First-principles data

4H-SiC (P6_3mc), complex formed by a substitutional Be impurity at the Si site and a substitutional Mg impurity at the Si site, 4H polytype, charge -1, spin 1/2, on the hexagonal site of Si and the hexagonal site of Si, about C1 symmetry, nucleus: Si with 4 C at 1.84 to 1.91 Å, 1.87 Å from the atom with the most spin / r²SCAN on HSE06 geometries (remark: may be spin-contaminated; the isotropic part lacks core polarization) / isotropic HFCC of ²⁹Si: 28.2 MHz / A_dip(²⁹Si) (A∥ = A_iso + 2A_dip): -2.10 MHz
ZnMgO2 (Pmc2_1), substitutional B impurity at the O site, ordered alloy, substitution at a 2a site surrounded by 2 magnesium and 2 zinc atoms, on average 1.98 Å away / DFT-r2SCAN / number of unpaired electrons (q = +5): 0.0 / number of unpaired electrons (q = +3): 0.0 / number of unpaired electrons (q = +2): 1 / number of unpaired electrons (q = +1): 0.0 / on-site magnetic moment of B in the +2 charge state, integrated over the PAW sphere: 0.19 Bohr magnetons
TaSi2 (P6_222), bound B–vacancy pair, with the vacancy on the Ta site,, B neighboring 4 Si, incl. Ta vacancy formation, μ_B from B2H6 with H2 as product, μ_Ta from pure Ta / DFT-r2SCAN (remark: not checked against measurements) / solution energy without ZPE correction: 4.39 eV / ZPE-corrected solution energy: 4.07 eV
monoclinic ZrO2, complex formed by a substitutional La impurity at the Zr site and a H interstitial, energetically preferred configuration in each charge state / DFT-HSE06 (remark: not checked against measurements) / CTL (0/-2) referenced to the valence band edge, cell volume changed hydrostatically by -1.5%: 4.146 eV / CTL (0/-2) referenced to the valence band edge, cell volume changed hydrostatically by +1.5%: 4.192 eV / defect level E(0/-2) − E_v, (001) biaxial strain of +2%: 4.181 eV / (0/-2) charge transition level above the VBM at -1% strain under uniaxial stress along [100]: 4.159 eV / (0/-2) charge transition level above the VBM at +1% strain under uniaxial stress along [100]: 4.160 eV
bare Cu(111) surface, C atom (in CO; bonded to O, and to 3 Cu of the surface; one of 2 alike) of the adsorbed product of the step Co(C5H5)(CO)* → Co(C5H5)* + CO* (earlier: CoCp(CO)2 dissociates at its bond to CO), adsorbate coverage of 1.14 per nm² / PBEsol ΔSCF on r²SCAN+rVV10 geometries (remark: its lab check passed, but had no case like this; may be in another magnetic state; the product may have lower forms) / C 1s binding energy (referenced to the Fermi level, calibrated to one measured line): 285.77 eV
amorphous InGaO_x (In/Ga = 1/1), O atom (bonded to 3 In and 1 Ga; 3.07 Å from the defect) at an O vacancy (charge 0; the missing O was bonded to 3 In and 1 Ga; nearest metals In at 1.7 Å, Ga at 1.8 Å, In at 2.2 Å, In at 2.6 Å and Ga at 3.0 Å) / DFT-r2SCAN (remark: such values missed their lab check; a learned potential made the glass) / C_Q(¹⁷O): 3.60 MHz / η_Q: 0.72
CH3CH2OH* → CH2CH2OH* + H* on Ir(111) precovered with 7.8 CO/nm², A = 1.03 nm² / optB88-vdW//rev-vdW-DF2 (remark: the same calculation in rev-vdW-DF2 missed its lab check on clean surfaces' barriers; the layer rearranges into a higher form than its reference, and a lower one may exist; the barrier may be too high, as the path starts above the reactants' lowest state) / intrinsic activation energy of the surface step, from the adsorbed reactant: 1.32 eV / E_a of the reverse step, with the products adsorbed apart as the reference: 0.84 eV
amorphous InGaO_x (In/Ga = 1/5), 10 O atoms (those within 4 Å of the defect) at interstitial H (charge -1; as H on metal; nearest metals Ga at 1.9 Å, In at 1.9 Å, Ga at 3.0 Å, Ga at 3.2 Å and Ga at 3.5 Å) / DFT-r2SCAN (remark: not checked against measurements; a learned potential made the glass; usually not the lowest form at this charge; without the cell's charged background, about 0.2 eV higher per unit of positive charge) / average initial-state O 1s core-level binding energy shift relative to the same atoms in the defect-free structure: 0.12 eV